Simulation summary

Task: estimate the PBE0-D3(BJ) result for the gas-phase reaction SiH2(NHtBu)2 → SiH(NHtBu)2 + H.
Answer: Si-H internuclear distance to the outgoing ligand in the undissociated reactant 1.490 Å, total bond order to the leaving ligand (Wiberg-Mayer analysis) 0.89, k_rel (relaxed force constant) of the bond undergoing dissociation 272 N/m, Q_Bader(L), L = leaving ligand, reactant geometry -0.70 e and vertical bond dissociation energy, electronic energy only 389 kJ/mol

Task: estimate the optB88-vdW//r2SCAN+rVV10 result for the reaction [C2H3O2]* + Mo(cht)(CO)3 → [C2H3O2]Mo(cht)(CO)2* + CO (Mo(cht)(CO)3 = tricarbonyl(cycloheptatriene)molybdenum) at a full inhibitor layer of acetic acid (bound by AcOH → C2H3O2* + ½ H2; 5.6 per nm²) on clean (100)-oriented TiN surface (A = 1.78 nm² per cell) (remark: not checked against measurements; from a constrained structure, not a true saddle).
Answer: ΔE‡ relative to the separated reactants 3.81 eV and activation barrier from the adsorbed state 4.56 eV

Q: What does ωB97M-V//ωB97X-D3(BJ) give for the gas-phase dissociative electron attachment e⁻ + Zr(OH)2 → Zr(OH) + OH⁻ (remark: not checked against measurements; a ground state's spin is unsure)?
A: The 0 K thermochemical threshold energy is 3.62 eV.

Q: What does PBEsol give for interstitial Al in zinc-blende GaAs (F-43m) (charge +3)?
A: The Al-As bond length (4 nearest As atoms) is 2.49 Å, the Al–As stretching force constant for the 4 nearest As neighbors is 4.3 eV/Å², the Al-Ga bond length (6 nearest Ga atoms) is 2.97 Å and the Al–Ga stretching force constant for the 6 nearest Ga neighbors is 1.8 eV/Å².

Q: What does transition-state theory on r2SCAN+rVV10 give for the reaction Ru(tmm)(CO)3 → Ru(CO)3* + tmm* (Ru(tmm)(CO)3 = tricarbonyl(trimethylenemethane)ruthenium) at a full inhibitor layer of aniline (bound by aniline → C6H6N* + H*; 4.5 per nm²) on bare C54-TiSi2(001) (1.57 nm² cell, gas at 10 Pa) (remark: not checked against measurements; from a constrained structure, not a true saddle; the inhibitors move aside, over an unknown barrier; the slab has a lower form; with estimated vibrations)?
A: The Arrhenius activation energy referenced to the adsorbed state at 250 °C is 3.85 eV, the log10 of the attempt frequency for reaction from the adsorbed state in s⁻¹ at 250 °C is 11.4, the log10 of the first-order rate constant for reaction of the adsorbed species, in s⁻¹, at 250 °C is -25.6 and the log10 γ (γ = reaction probability per collision) at 250 °C is -40.2.

Q: What does harmonic transition-state theory on optB88-vdW//rev-vdW-DF2 give for the reaction Al(CH3)3* + RuCl4* → Al(CH3)3Cl* + RuCl3* on Ru(0001) (remark: the same calculation in rev-vdW-DF2 missed its lab check on barriers; a bond is so stretched that an adsorbate may be little more than its pieces; only an estimate, as no saddle converged)?
A: The log10 of the reverse rate constant in s⁻¹ at 300 °C, per site at unit coverages is 7.8.

Q: What does ωB97X-D3(BJ) give for the gas-phase reaction C6H5NH2 + Si(CH3)(OSiH3)3 → CH4 + Si(OSiH3)3(NHC6H5) (second reactant: a molecular model of a methyl; surface modeled: a low-k organosilicate)?
A: The S(products) − S(reactants) at 298 K and 1 bar is -37.0 J/(mol K) and the ZPE contribution to the enthalpy of reaction is -3.7 kJ/mol.

Q: What does LAK on r2SCAN geometries give for 3C-SiC (F-43m) at a substitutional Bi doping level of 4.5×10²⁰/cm³ (0.926% of C sites) (periodic dopants in the neutral charge state, lattice vectors of the r2SCAN-relaxed undoped host, spin-orbit effects omitted) (remark: not checked against measurements; the valence band edge is ill-defined)?
A: The calculated mean in-gap impurity-band position ⟨E_IB⟩ − E_VBM is 0.25 eV, the calculated minimum energy E_min of the impurity-derived gap states (vs. VBM) is 0.18 eV, the calculated upper edge of the in-gap impurity band relative to the VBM is 0.35 eV, the filling fraction of the dopant-induced band in the gap is 100 %, the Bi-projected weight of the in-gap impurity band is 25 % and the contribution from the neighbours of Bi to the impurity band in the band gap is 13 %.